Formula & Space group & System & Functional & Remark & Result \\
\hline
tetragonal CuAl$_2$ & I4/mcm, #140 & Ta randomly substituted for Al, 9% of Al sites, equivalent to 6.2 per 100 total lattice sites & PBEsol & - & shortest distance from Ta to the nearest Ta 2.60 Å; shortest distance from Ta to the nearest Cu 2.61 Å; shortest distance from Ta to the nearest Al 2.60 Å; shortest distance from Cu to the nearest Cu 2.35 Å; shortest distance from Cu to the nearest Al 2.40 Å; shortest distance from Al to the nearest Al 2.60 Å \\
amorphous In-Ga-Zn oxide (In:Ga:Zn = 1:1:4) & - & Zn atom (bonded to 5 O; to 4 O without the defect; 3.89 Å from the defect) at interstitial H (charge -1; as a hydroxyl; nearest metals Zn at 2.5 Å, Zn at 2.5 Å, Zn at 2.5 Å, Zn at 2.8 Å and Ga at 3.2 Å) & LAK on r2SCAN geometries & such values missed their lab check; a learned potential made the glass; it may ionize in a larger cell; metals trap two of the electrons, and in HSE06 such forms are almost never as stable as charge +1 & quadrupole coupling C_Q of ⁶⁷Zn -16.6 MHz \\